Compound; Symmetry; System; Functional; Formation enthalpy [eV]
ordered Mg₀.₂₅Cd₀.₅Zn₀.₂₅Se; P-42m, tetragonal; neutral Se vacancy defect, 32-atom cell, from the pure elements; DFT (PBEsol); 2.79